r2SCAN run on monoclinic MgTeO4 in P2/c finished: depth of the self-trapped electron's level = 1.45 eV, electron self-trapping energy = 0.05 eV, depth of the level of an electron self-trapped on Te = 1.45 eV
the study of doping limits (r2SCAN+rVV10, against HSE06's band edges) run on tetragonal Cd4MgS5 in I-4m2 finished: n-type doping limit below the conduction-band bottom = -0.66 eV, p-type doping limit above the valence-band top = 0.13 eV
r2SCAN run on trigonal Zr2HfC3 in P-3m1, (10-12) surface finished: surface energy = 1.8 J/m²
HSE06 run on orthorhombic AuP in Imma finished: calculated least direct gap = 1.25 eV, calculated band gap with spin-orbit coupling = 1.06 eV, density = 7.63 g/cm³, energy above competing phases = -52 meV/atom
r2SCAN+rVV10 run on triclinic In4Bi3S10 in P-1 finished: shear modulus = 26 GPa, Young's modulus = 68 GPa
GW (G0W0 from r2SCAN) run on tetragonal Ga2GeTe in I-42d, start: r²SCAN finished: calculated band gap = 1.2 eV
r2SCAN, against HSE06's band edges run on monoclinic hafnia, interstitial sulfur atom finished: defect's donor level, below the conduction-band bottom = 2.86 eV, defect's acceptor level, above the valence-band top = 3.19 eV, defect's deepest level, from the nearer band edge = 2.82 eV
r2SCAN run on VFe3Al2 in Cmmm finished: formation energy = -0.2 eV per atom
PBEsol run on Ir3Te8 in R-3 finished: calculated band gap = 0.0 eV
r2SCAN run on orthorhombic PtMg2Sm in Cmcm finished: formation energy = -0.8 eV per atom
r2SCAN+rVV10 run on Cd32Te16Se16I in I-42m, no spin finished: formation energy = -0.6 eV per atom
r2SCAN run on cubic SnRu in Pm-3m, (211) surface finished: work function = 4.6 eV
derived from HSE06, and from the study of doping limits (r2SCAN, against HSE06's band edges) run on cubic Zn3CdSe4 in P-43m finished: span between the two doping limits = 2.81 eV
r2SCAN+rVV10 run on orthorhombic Pb2TlSe3 in Immm, (001) surface finished: surface energy = 0.5 J/m²
r2SCAN run on hexagonal ReTiSi in P-62m, (10-11) surface finished: surface energy = 2.9 J/m²
r2SCAN run on LaAl5 in P6/mmm finished: bulk modulus = 77 GPa
r2SCAN run on rhombohedral Co4MnTi3 in R-3m finished: elongation of the equilibrium shape = 1, flatness of the equilibrium shape = 1, mean surface energy of the equilibrium shape = 2.551 J/m², formation energy of a 5 nm particle = -0.145 eV per atom, sphericity of the equilibrium shape = 0.94
HSE06 run on monoclinic Ge2Te3 in C2/c finished: calculated least direct gap = 1.44 eV, calculated band gap with spin-orbit coupling = 1.19 eV
DD-RSH-CAM with spin-orbit coupling run on Sr(SCN)2 in C2/c finished: calculated excess of the least direct gap over the band gap by DD-RSH-CAM = 0.10 eV
HSE06 run on Ag3VO4 in C2/c finished: calculated band gap = 2.0 eV
r2SCAN run on monoclinic Zn2Au8Sb in C2/m, (112) surface finished: surface energy = 0.7 J/m²
r2SCAN run on Fe3Ni3Pt2 in Pmmm, (111) surface finished: work function = 4.6 eV
r2SCAN+rVV10 run on GaTiTaO6 in P42nm finished: formation energy = -2.9 eV per atom
r2SCAN run on Hf2Ir in Pnma, no spin finished: volume = 20 Å³ per atom